Simulation summary

Within r2SCAN, CaMg6ZnO8 in P4/mmm is found to have an in-plane electron effective mass m*ab of 0.35 m₀ and an effective electron mass in the c direction of 0.40 m₀.
Within r2SCAN+rVV10, β-K2Te2 in P63/mmc is found to have an in-plane electron effective mass m*ab of 0.57 m₀ and an effective electron mass in the c direction of 0.34 m₀.
Within r2SCAN+rVV10, Rb2SrCl6 in No. 12 is found to have an electron effective mass in a direction tilted 10 degrees from the perpendicular to the ab plane of 38 m₀.
HgPdP2O7 in No. 15 was studied in r2SCAN, where its electron effective mass in a direction tilted 9 degrees from the perpendicular to the ab plane equals 1.0 m₀, its electron effective mass along [010] equals 3.0 m₀ and its effective electron mass at 9° to the a direction equals 3.3 m₀.
NdHo3S6 in No. 11 was studied in r2SCAN, where its electron effective mass along [010] equals 0.41 m₀, its electron effective mass in a direction tilted 10 degrees from the perpendicular to the ab plane equals 0.91 m₀ and its effective electron mass at 10° to the a direction equals 1.5 m₀.
Within r2SCAN+rVV10, C14H20N2O10 in No. 2 is found to have an effective electron mass at 2° to the a direction of 3.0 m₀.
Within r2SCAN+rVV10, C8H12N2O2 in P21/c is found to have an effective mass of electrons at an angle of 22° to [101] of 20 m₀, an electron effective mass along [010] of 24 m₀ and an effective mass of electrons at an angle of 28° to [10−1] of 38 m₀.
KWCl6 in No. 15 was studied in r2SCAN+U+rVV10, where its electron effective mass along [010] equals 4.0 m₀, its effective mass of electrons at an angle of 11° to [101] equals 11 m₀ and its effective mass of electrons at an angle of 10° to [10−1] equals 31 m₀.